Computed values

Task: estimate the DFT-LDA result for a cubic Au-Sn compound AuSn₂(111) slab (Fm3̄m) (3.8 Å slab).
Answer: mean nearest-neighbour distance 2.843 Å, slab thickness between the outermost nuclei 1.749 Å and minimum interatomic distance 2.843 Å

Task: estimate the GGA-PBEsol result for a WC-type NbN(112̄0) slab (7.3 Å slab).
Answer: mean nearest-neighbour distance 2.131 Å, slab thickness between the outermost nuclei 5.683 Å and minimum interatomic distance 2.043 Å

Q: What does GGA-PBE give for an ilmenite NaSbO₃(101̄1) slab (R3̄) (4.5 Å slab)?
A: The mean nearest-neighbour distance is 2.005 Å, the slab thickness between the outermost nuclei is 3.711 Å and the minimum interatomic distance is 1.864 Å.

Task: estimate the GGA-PBEsol result for a rhombohedral ordered Ga₀.₅Al₀.₅N(112̄0) slab (R3̄m) (7.3 Å slab).
Answer: mean nearest-neighbour distance 1.985 Å, slab thickness between the outermost nuclei 5.843 Å and minimum interatomic distance 1.921 Å

Q: What does GGA-PBE give for a LiNbO3-type MgSiO₃(112̄0) slab (4.9 Å slab)?
A: The mean nearest-neighbour distance is 1.791 Å, the slab thickness between the outermost nuclei is 4.159 Å and the minimum interatomic distance is 1.661 Å.

Task: estimate the GGA-PBE result for a monoclinic TiNbGe₂Si₂(100) slab (C2) (4.3 Å slab).
Answer: mean nearest-neighbour distance 2.580 Å, slab thickness between the outermost nuclei 3.201 Å and minimum interatomic distance 2.552 Å

Task: estimate the r2SCAN meta-GGA result for an orthorhombic TiGeSi(100) slab (Fdd2) (3.7 Å slab).
Answer: mean nearest-neighbour distance 2.480 Å, slab thickness between the outermost nuclei 2.814 Å and minimum interatomic distance 2.451 Å

Task: estimate the GGA-PBEsol result for an orthorhombic ordered Hf₀.₅Ti₀.₅Si₂(110) slab (F222) (8.5 Å slab).
Answer: mean nearest-neighbour distance 2.531 Å, slab thickness between the outermost nuclei 7.560 Å and minimum interatomic distance 2.464 Å